Calculated properties

| crystal | system | functional | remark | result |
|---|---|---|---|---|
| the gas-phase protolysis Co(EtCp)2 + CH3OH → Co(CH3O)(EtCp) + EtCpH | EtCpH: 1-ethylcyclopentadiene | PW6B95-D3(BJ)//ωB97X-D3(BJ) | the same calculation in ωB97M-V missed its lab check on activation energies; the saddle lies below the separated products | enthalpic barrier on the quartet potential energy surface at 298 K with respect to infinitely separated reactants 76.7 kJ/mol |
| gas-phase reaction Rh(Me-amd)(CO)2 + SiH2Cl2 → RhH(Me-amd)(SiHCl2)(CO)2 | Me-amd: N,N'-dimethylacetamidinate | r2SCAN-D4//ωB97X-D3(BJ) | the same calculation in ωB97M-V missed its lab check on activation energies | enthalpy of the singlet transition state relative to the separated reactants at 298 K 27.9 kJ/mol |
| gas-phase formation of BHBr2 and GeH3Br from BBr3 and GeH4 via ligand exchange | - | r2SCAN-D4//ωB97X-D3(BJ) | not checked against measurements | enthalpy of the singlet transition state relative to the separated reactants at 298 K 86.9 kJ/mol |
| gas-phase formation of Ga(CH3)2F and SiF3CH3 from Ga(CH3)3 and SiF4 via ligand exchange | - | ωB97M-V//ωB97X-D3(BJ) | not checked against measurements | enthalpy of the singlet transition state relative to the separated reactants at 298 K 65.1 kJ/mol |